r²SCAN gives KBSiS4 in I-4 (remark: without LO-TO splitting) a highest zone-center phonon frequency of 586 cm-1.
PBEsol predicts that La2AgCu intermetallic in P4/mmm, no. 123 has an elastic Debye temperature of 175.9 K.
PBEsol predicts that MgHg4SeTe4 in Imm2 (at 4 GPa) has a volume of 30.4 Å³/atom.
PBEsol predicts that cadmium diarsenide in I4_122, no. 98 ((001)-plane biaxial strain: -1%) has a volume of 24.4 Å³/atom.